* orthorhombic HfSnO4 (space group No. 31): DFT (PBEsol) K_0 200 GPa
* trigonal Hg6S2SeTe3 (space group No. 156): DFT (PBEsol) K_0 47 GPa
* trigonal BaMgAg2Al2 (space group No. 164): HSE06 hybrid DFT K_0 49 GPa
* tetragonal HfIn2Ga (space group No. 119): DFT (PBEsol) K_0 93 GPa
* hexagonal Ru3Al5 (space group No. 187): HSE06 hybrid DFT K_0 149 GPa
* orthorhombic Cu2GeS2Se (space group No. 44): MACE-MPA-0 (machine-learned potential) K_0 63 GPa
* LaLuNi6Cu4 (space group P6/mmm): DFT (PBEsol) K_0 151 GPa
* monoclinic SrAu2In5 (space group No. 12): DFT (PBEsol) K_0 59 GPa
* RhInSn (space group Ima2): r2SCAN meta-GGA K_0 112 GPa
* Zr4InSnN2 (space group P-6m2): DFT (PBEsol) K_0 150 GPa
* monoclinic BiSb3SeTe5 (space group No. 6): rVV10 K_0 34 GPa
* Ca2SnGeSe4 (space group P2/m): MACE-MPA-0 (machine-learned potential) K_0 52 GPa
* rhombohedral CaCu2Si (space group No. 166): DFT (PBEsol) K_0 74 GPa
* cubic ScRhS (space group No. 216): DFT (PBEsol) K_0 135 GPa
* WCuAl (space group P3112): SevenNet-l3i5 (machine-learned potential) K_0 192 GPa
* hexagonal Nb4Ag3 (space group No. 191): DFT (PBEsol) K_0 173 GPa
* LiLaSn2O6 (space group R3): DFT (PBEsol) K_0 134 GPa
* Li5Ni (space group P-62m): MACE-MPA-0 (machine-learned potential) K_0 27 GPa
* orthorhombic Al5P3Sb2 (space group No. 44): PET-OMAD-S (machine-learned potential) K_0 67 GPa
* Sr2PdAgN (space group P4/mmm): DFT (PBEsol) K_0 65 GPa
* orthorhombic ReNbB2 (space group No. 38): HSE06 hybrid DFT K_0 335 GPa
* orthorhombic B3NP2 (space group No. 44): GFN1-xTB (tight binding) K_0 208 GPa
* trigonal CsRbLiAlH6 (space group No. 156): PET-MAD-S 1.6 (machine-learned potential) K_0 17 GPa
* half-Heusler ZrNiGe (space group F-43m): SG4 K_0 153 GPa